Simulation summary

The recoil ejection of SiCl(NH2) from the surface of reconstructed NH2- and NH-terminated amorphous Si3N4 surface with 3.4 HCl/nm² added (single 17.62 eV recoil event, entire SiCl(NH2) fragment knocked perpendicularly away from the surface, initially held by 2 Si–N bonds with its Si atom 1.89 Å lower than the highest atom, lateral cell area 1.16 nm², 0 K) was studied in r2SCAN molecular dynamics (remark: a learned potential made the glass), where its kinetic energy of SiCl(NH2) along the surface normal at t = 92.47 fs equals 3.22 eV, its kinetic energy of SiCl(NH2) along the surface normal at t = 110.47 fs equals 3.16 eV and its kinetic energy of SiCl(NH2) along the surface normal at t = 127.6 fs equals 3.13 eV.